Simulation summary

Within r2SCAN+U+rVV10, trigonal K$_{3}$Ag$_{2}$MnBr$_{9}$ (P$\bar{3}$m1) is found to have a mean K Bader volume of 24.4 Å³, a mean Ag Bader volume of 16.8 Å³, a mean Mn Bader volume of 11.1 Å³ and a mean Br Bader volume of 36.5 Å³.

tetragonal Hf$_{3}$In$_{4}$ (P4/mbm) was studied in r2SCAN, where its density of states at the Fermi level with spin-orbit coupling equals 0.70 per eV per atom.

Y6GeS4 (Cmcm) was studied in r2SCAN, where its Y 4d PDOS at E$_{F}$ (states/eV/Y atom) equals 0.67, its Ge 4s PDOS at E$_{F}$ (states/eV/Ge atom) equals 0.010, its Ge 4p PDOS at E$_{F}$ (states/eV/Ge atom) equals 0.094 and its S 3p PDOS at E$_{F}$ (states/eV/S atom) equals 0.059.

Within r2SCAN, hexagonal LaPdPtGa (P$\bar{6}$m2) is found to have an interband contribution to ε$_{2}$ at 0.5 eV of 92, an interband contribution to ε$_{2}$ at 0.75 eV of 45, an interband contribution to ε$_{2}$ at 1 eV of 35, an interband contribution to ε$_{2}$ at 1.25 eV of 20, an interband contribution to ε$_{2}$ at 1.5 eV of 11 and an interband contribution to ε$_{2}$ at 2 eV of 7.7.